{"compound": "BaSrZn4", "space_group": "P6/mmm", "system": "at the lattice parameters of BaSrAu4", "method": "rMS-RPBEl", "density of states within about 0.2 eV of the Fermi level [states/eV per atom]": 0.902}
{"compound": "TiNb2", "space_group": "Cmmm", "method": "optB88-vdW", "density of states within about 0.2 eV of the Fermi level [states/eV per atom]": 1.602}
{"compound": "Zr2O", "space_group": "P-3m1", "method": "HSE12s", "density of states within about 0.2 eV of the Fermi level [states/eV per atom]": 0.244, "mean Fermi velocity [10⁵ m/s]": 6.738}
{"compound": "Zr3Ti3Zn2Si", "space_group": "P-62m", "method": "HISS", "density of states within about 0.2 eV of the Fermi level [states/eV per atom]": 0.732}
{"compound": "Ti2AgAl3", "space_group": "R-3m", "method": "LDA", "density of states within about 0.2 eV of the Fermi level [states/eV per atom]": 1.042, "largest spin moment on one atom [μB]": 0.000}
{"compound": "YAlB", "space_group": "Cmcm", "method": "OFR2", "density of states within about 0.2 eV of the Fermi level [states/eV per atom]": 0.526}
{"compound": "Al5P3BiSb", "space_group": "R3m", "system": "+5.4% shear deformation between [1-100] and [0001]", "method": "r2SCAN", "density of states within about 0.2 eV of the Fermi level [states/eV per atom]": 0.050, "energy relative to the unstrained cell [meV/atom]": 6.885, "shear stress [GPa]": 1.648}
{"compound": "Ba2TiSnS6", "space_group": "Fm-3m", "method": "mBEEF", "density of states within about 0.2 eV of the Fermi level [states/eV per atom]": 0.190}
{"compound": "V5RuSi2", "space_group": "P-4m2", "system": "at the lattice parameters of V5RuGe2", "method": "r2SCAN", "density of states within about 0.2 eV of the Fermi level [states/eV per atom]": 0.504}
{"compound": "MgNiCuZn", "space_group": "F-43m", "system": "at 2.5 GPa", "method": "PBEsol", "density of states within about 0.2 eV of the Fermi level [states/eV per atom]": 0.404, "mean Fermi velocity [10⁵ m/s]": 8.012}
{"compound": "PdAu2AgIn", "space_group": "P3m1", "method": "LDA", "density of states within about 0.2 eV of the Fermi level [states/eV per atom]": 0.348}
{"compound": "TaRuFe4", "space_group": "F-43m", "method": "r2SCAN", "density of states within about 0.2 eV of the Fermi level [states/eV per atom]": 0.802, "spin polarisation near the Fermi level [%]": -37.81, "largest spin moment on one atom [μB]": 2.699}
{"compound": "ZnCu7", "space_group": "Fm-3m", "method": "HSE03+SOC", "density of states within about 0.2 eV of the Fermi level [states/eV per atom]": 0.244}
{"compound": "LiPd2Sn", "space_group": "Fm-3m", "method": "BEEF-vdW", "density of states within about 0.2 eV of the Fermi level [states/eV per atom]": 0.414, "mean Fermi velocity [10⁵ m/s]": 8.477}
{"compound": "MoRhCu", "space_group": "Imm2", "method": "PBEsol", "density of states within about 0.2 eV of the Fermi level [states/eV per atom]": 0.655, "mean Fermi velocity [10⁵ m/s]": 4.385, "shear modulus (Hill average) [GPa]": 110.8, "Young's modulus (Hill average) [GPa]": 290.8, "Drude plasma energy (mean over directions) [eV]": 5.369, "resistivity times mean free path, ρλ (mean over directions) [10⁻¹⁶ Ω m²]": 8.870}
{"compound": "Zr2SeS", "space_group": "Imma", "method": "PBEsol", "density of states within about 0.2 eV of the Fermi level [states/eV per atom]": 0.707}